Computed values

HfMn₂Tl₃Te₆ (C2/m) by r2SCAN+rVV10 -> resistivity times mean free path along worst axis 62.5 ×10⁻¹⁶ Ω m², spin polarisation of current 34 %
Cu₂Y₂B₂CN (P4mm) by r²SCAN -> resistivity times mean free path along worst axis 34.1 ×10⁻¹⁶ Ω m²
Ca2Ag2Al (C2/m) by r²SCAN -> resistivity times mean free path along worst axis 25.8 ×10⁻¹⁶ Ω m²
Sr3Ag2Au9 (Immm) by r²SCAN -> resistivity times mean free path along worst axis 33.8 ×10⁻¹⁶ Ω m²
Au₅CaBaSi₂ (P4/mmm) by r²SCAN -> resistivity times mean free path along worst axis 29.4 ×10⁻¹⁶ Ω m²
InHf (P2/m) by r²SCAN -> resistivity times mean free path along worst axis 22.5 ×10⁻¹⁶ Ω m²
MgTi3Ni4 (R-3m) by r²SCAN -> resistivity times mean free path along worst axis 24.0 ×10⁻¹⁶ Ω m²
Sc₃CSe (P2₁/m) by r²SCAN -> resistivity times mean free path along worst axis 65.5 ×10⁻¹⁶ Ω m²
LaRh3Sn2 (Imma) by r²SCAN -> resistivity times mean free path along worst axis 81.1 ×10⁻¹⁶ Ω m²
NiFeHf₄P₂ (Pm) by r²SCAN -> resistivity times mean free path along worst axis 53.4 ×10⁻¹⁶ Ω m²
Ag₂BaSbAs (P4/nmm) by r2SCAN+rVV10 -> resistivity times mean free path along worst axis 67.0 ×10⁻¹⁶ Ω m²
PdAsSe₃ (P2₁/m) by r2SCAN+rVV10 -> resistivity times mean free path along worst axis 25.1 ×10⁻¹⁶ Ω m²
CoPtGe4 (R-3m) by r²SCAN -> resistivity times mean free path along worst axis 20.2 ×10⁻¹⁶ Ω m²
FeTi₆Ge₂ (P6̄2m) by r²SCAN -> resistivity times mean free path along worst axis 29.0 ×10⁻¹⁶ Ω m²
Ga₄PtIr₃Ca₂ (P4̄m2) by r²SCAN -> resistivity times mean free path along worst axis 28.1 ×10⁻¹⁶ Ω m²
PtCo₄V (P6/mmm) by r²SCAN -> resistivity times mean free path along worst axis 11.7 ×10⁻¹⁶ Ω m², spin polarisation of current 39 %